{"formula": "monoclinic Sn2S3Se", "sg": "C2/m", "case": "two-dimensional structure, 2 layers thick", "xc": "LDA", "ionization potential [eV]": 6.28}